First-principles data

When L12-ordered Fe₃Pt (311) (4.4 Å thick layer) is calculated with DFT (r2SCAN), the average nearest-neighbour interatomic distance is 2.490 Å, the slab thickness between the outermost nuclei is 3.564 Å and the minimum nearest-neighbour distance is 2.463 Å.
We ran DFT (r2SCAN) on the (11-20) surface of V2Ru3Ge2 (R3m) (10.4 Å film) and found that its average nearest-neighbour interatomic distance is 2.459 Å, its slab thickness between the outermost nuclei is 8.652 Å and its minimum nearest-neighbour distance is 2.391 Å.
When N₃NbZr₃ (001) (Cmcm) (6.9 Å thick layer) is calculated with DFT (r2SCAN), the average nearest-neighbour interatomic distance is 2.185 Å, the slab thickness between the outermost nuclei is 4.788 Å and the minimum nearest-neighbour distance is 2.116 Å.
When C₂CeCo (010) (Cc) (7.8 Å thick layer) is calculated with DFT (r2SCAN), the average nearest-neighbour interatomic distance is 1.795 Å, the slab thickness between the outermost nuclei is 6.439 Å and the minimum nearest-neighbour distance is 1.351 Å.
When Cu₃Ni₂Y₂ (100) (C2/m) (13.2 Å thick layer) is calculated with DFT (r2SCAN), the average nearest-neighbour interatomic distance is 2.535 Å, the slab thickness between the outermost nuclei is 11.46 Å and the minimum nearest-neighbour distance is 2.414 Å.
When D019 Co₃Pt (0001) (P6₃/mmc) (6.1 Å thick layer) is calculated with DFT (r2SCAN), the average nearest-neighbour interatomic distance is 2.484 Å, the slab thickness between the outermost nuclei is 4.180 Å and the minimum nearest-neighbour distance is 2.455 Å.
When the (110) facet of FrAt (francium astatide) (Pm3̄m) (6.6 Å thick layer) is calculated with hybrid DFT (HSE06), the average nearest-neighbour interatomic distance is 4.059 Å, the slab thickness between the outermost nuclei is 3.378 Å and the minimum nearest-neighbour distance is 4.059 Å.
When a 2D slab of HfTa₂Te₆ (C2/m) (1L) is calculated with r2SCAN+D3(BJ), the average nearest-neighbour interatomic distance is 2.802 Å, the thickness between the outermost atoms is 3.728 Å, the lattice parameter a is 3.768 Å and the length of lattice vector b is 19.70 Å.
When ordered CdS₀.₅Se₀.₅ (112̄0) (P3m1) (4.2 Å thick layer) is calculated with DFT (r2SCAN), the average nearest-neighbour interatomic distance is 2.500 Å, the slab thickness between the outermost nuclei is 2.712 Å and the minimum nearest-neighbour distance is 2.468 Å.
We ran DFT (PBEsol) on AuBaSn (112̄0) (P6̄m2) (12.2 Å thick layer) and found that its average nearest-neighbour interatomic distance is 2.969 Å, its slab thickness between the outermost nuclei is 10.15 Å and its minimum nearest-neighbour distance is 2.715 Å.
We ran hybrid DFT (HSE06) on the (100) surface of HfSi2C3 (Imm2) (9.6 Å film) and found that its average nearest-neighbour interatomic distance is 1.897 Å, its slab thickness between the outermost nuclei is 8.459 Å and its minimum nearest-neighbour distance is 1.801 Å.
We ran DFT (PBEsol) on a (100) surface slab of IrO₃Sr₂ (around 7 Å in thickness, indices relative to the ordered structure's axes, outermost Ir exchanged for Co) and found that its average nearest-neighbour interatomic distance is 2.084 Å, its thickness between the outermost atoms is 5.412 Å and its minimum distance d_min from a substitution site to any atom in the rest of the slab is 1.894 Å.